Simulation summary

| Formula | Symmetry | System | Functional | Result |
|---|---|---|---|---|
| Sc4RhPd2Ag | R-3m | - | r²SCAN | unit-cell edge length a 4.667 angstrom; lattice constant c 22.96 angstrom; calculated density 6.941 g/cm3; average nearest-neighbour interatomic distance 2.785 angstrom; separation of the closest pair of atoms 2.761 angstrom |
| Cs2AuBi | Cmcm | - | r²SCAN | unit-cell edge length a 11.93 angstrom; b lattice parameter 8.015 angstrom; lattice constant c 7.478 angstrom; calculated density 6.239 g/cm3; average nearest-neighbour interatomic distance 3.208 angstrom; average distance between Au and its 2 nearest neighbours 2.750 angstrom |
| Sr2In2Al | C2/m | - | r²SCAN | unit-cell edge length a 11.99 angstrom; b lattice parameter 4.840 angstrom; lattice constant c 12.04 angstrom |
| Rb2SiS3 | C2/m | - | r²SCAN | unit-cell edge length a 13.34 angstrom; b lattice parameter 6.896 angstrom; lattice constant c 9.615 angstrom |
| Mg2YPd3 | P4/mmm | La substituting for Y, 1 in 4 | r²SCAN | unit-cell edge length a 3.300 angstrom; lattice constant c 9.870 angstrom; ⟨d⟩ from the doped site to its 14 NNs 3.174 angstrom; volume change per atom 1.287 % |
| Pd3B | Pnma | Ni substitutional on Pd (14-fold site), 1 in 24 | r²SCAN | unit-cell edge length a 5.460 angstrom; b lattice parameter 7.610 angstrom; lattice constant c 4.845 angstrom; ⟨d⟩ from the doped site to its 2 NNs 2.068 angstrom; volume change per atom -0.993 % |
| TaIr | Pmma | Mn substitutional on Ta (site 2 of 2), 1 in 12 | r²SCAN | unit-cell edge length a 13.71 angstrom; b lattice parameter 2.863 angstrom; lattice constant c 4.805 angstrom; ⟨d⟩ from the doped site to its 12 NNs 2.795 angstrom; volume change per atom -0.917 % |
| Cd5B3O9F | Cm | - | PBEsol | unit-cell edge length a 8.022 angstrom; b lattice parameter 15.86 angstrom; lattice constant c 3.423 angstrom |
| VNi6In | P4/mmm | - | r²SCAN | unit-cell edge length a 3.612 angstrom; lattice constant c 7.188 angstrom; calculated density 9.168 g/cm3; average nearest-neighbour interatomic distance 2.478 angstrom; average distance between V and its 12 nearest neighbours 2.486 angstrom |
| Co3Sn2Se2 | R-3m | Te substituting for Se, 1 in 8 | PBEsol | unit-cell edge length a 5.357 angstrom; lattice constant c 13.73 angstrom; ⟨d⟩ from the doped site to its 3 NNs 2.406 angstrom; volume change per atom 1.488 % |
| Mo2S3Te | Pmm2 | Bi substituting for Mo (site 4 of 4), 1 in 8 | r²SCAN+rVV10 | unit-cell edge length a 3.378 angstrom; b lattice parameter 12.86 angstrom; lattice constant c 5.830 angstrom; ⟨d⟩ from the doped site to its 6 NNs 2.645 angstrom; volume change per atom 5.115 % |
| Hg2ZnSTe2 | Cm | - | r²SCAN | unit-cell edge length a 14.61 angstrom; b lattice parameter 4.373 angstrom; lattice constant c 12.43 angstrom; lattice parameter β (conventional cell) 115.7 ° |